CsRaLuCl₆ (cesium radium lutetium chloride) [Pc, #7] / GGA-PBE / crystallographic density D_x: 3.88 g cm⁻³ / cohesive energy: 3.99 eV per atom
YBiTeI [R-3m] / HSE / calculated band-gap energy: 0.28 eV
Ba₂ZnS₃ (barium zinc sulfide) [C2/m, #12] / r²SCAN / magnetization M: 0.00 μB/atom
PbMnF4 [Fdd2] / a study of an altermagnet's splitting in HSE06 (with PBE+U's k-mesh correction) / HSE06-calculated average altermagnetic (AM) splitting of opposite-spin bands: 0.030 eV
NbWO₃Br₅ [P1, #1] / vdW-DF3-opt2 / ΔE_f: -1.41 eV per atom
NaFe₂F₆ (sodium iron fluoride) [Cm, #8] / r2SCAN+rVV10 / ΔE_f: -2.66 eV per atom
K2LiBi [P63/mmc] / GGA-PBE / ΔE_f: -0.41 eV per atom
KNa₂Cu₃P₂ (potassium sodium copper phosphide) [R3̄m, #166] / r²SCAN / atomic volume: 19.4 Å^3/atom
Cr2F5 [Cmmm] / GGA-PBE / magnetization M: 0.00 μB/atom
Fr₂RbHgF₅ (francium rubidium mercury fluoride) [Pmc2₁, #26] / r²SCAN / calculated band-gap energy: 2.43 eV
Sr-Ni compound SrNi [P6₃/mmc, #194] / r²SCAN / ΔE_f: -0.03 eV per atom
RbFe(CO₃)₂ [R3̄m, #166] / HSE / ΔE_f: -1.63 eV per atom
K2RuSbO6 [R-3] / r²SCAN / magnetization M: 0.30 μB/atom
RbLuHf₂O₆ (rubidium lutetium hafnium oxide) [Ima2, #46] / r2SCAN+rVV10 / crystallographic density D_x: 9.06 g cm⁻³ / cohesive energy: 7.11 eV per atom
Cu₂MnF₆ (copper manganese fluoride) [P2₁/c, #14] / r2SCAN+U / ΔE_f: -2.21 eV per atom
CsNaSe (cesium sodium selenide) [P4/nmm, #129] / r²SCAN / crystallographic density D_x: 3.85 g cm⁻³ / energy relative to the most stable decomposition products: -48 meV atom⁻¹ / cohesive energy: 2.75 eV per atom